tetragonal LaOCl [P4/nmm] / PBEsol+D3(BJ) (remark: doubtful) / hole effective mass (harmonic mean over directions) 1.008 mₑ
spinel cadmium indium oxide [Fd$\bar{3}$m, no. 227], ε_[110] = +0.5%, uniaxial / PBE / mass per unit volume 6.627 g/cm³ / average nearest-neighbor distance 2.218 Å / shortest Cd–neighbor distance in the first coordination shell 2.234 Å / maximum distance from Cd to its first-shell neighbors 2.237 Å / mean transverse normal strain -0.168 % [expt.: unstrained CdIn2O4 (spinel, Fd-3m): density = 6.92 g/cm³ (powder)]
TaCoCu [Imma] / r2SCAN+rVV10 (remark: doubtful: it includes the strain energy of another functional's geometry) / formation energy from the elements 0.05 eV/atom
GeSe$_3$Sn$_2$ [P$\bar{3}$m1, no. 164], under biaxial strain of -2.25% in the (0001) plane / PBE / energy difference ΔE with respect to the unstrained lattice 7.221 meV/atom / ⟨σ$_∥$⟩ (tension positive) -1.958 GPa
AlGaLaO$_6$Y [R3, no. 146], under biaxial strain of -1.5% in the (0001) plane / PBE / cell parameter a 5.375 Å / c lattice constant 13.35 Å / mass per unit volume 6.273 g/cm³ / average nearest-neighbor distance 1.995 Å / shortest La–neighbor distance in the first coordination shell 2.371 Å / maximum distance from La to its first-shell neighbors 2.371 Å
indium aluminum nitride InAl$_2$N$_3$ [Cmc2$_1$, no. 36] / r2SCAN / cell parameter a 9.760 Å / cell parameter along the b axis 5.611 Å / c lattice constant 5.199 Å / mass per unit volume 4.919 g/cm³ / average nearest-neighbor distance 1.934 Å / shortest N–neighbor distance in the first coordination shell 1.888 Å
Cl$_2$CuFV [C2/m, no. 12], at 4.5 GPa / BLYP / average volume per atom 17.6 Å^3/atom
scandium yttrium nitride Sc$_2$YN$_3$ [I4/mmm, no. 139] / PET-OMAD-S (machine-learned potential) / formation energy from the elements -1.96 eV/atom